{"formula": "Ca₂HfNbAs₄", "sg": "P2/m, monoclinic", "xc": "r2SCAN meta-GGA", "minimum Nb–As interatomic distance [Å]": 2.68, "minimum Hf–As interatomic distance [Å]": 2.71, "minimum Ca–As interatomic distance [Å]": 2.90}
{"formula": "Ni5B2", "sg": "C2/c", "xc": "r2SCAN meta-GGA", "L* value": 79, "colour parameter a*": 2, "b* (CIELAB color)": 10, "chroma in the CIE L*a*b* colour space": 10}
{"formula": "LiYSc₄S₈", "sg": "R3m, rhombohedral", "xc": "r2SCAN with spin–orbit coupling", "Eg (r2SCAN+SOC) [eV]": 2.11}
{"formula": "Ca₂PtGa₃", "sg": "P6₃/mmc, hexagonal", "xc": "r2SCAN meta-GGA", "C11 [GPa]": 136, "C12 [GPa]": 41.5, "C13 [GPa]": 49.4, "C33 [GPa]": 176, "C44 [GPa]": 57.7}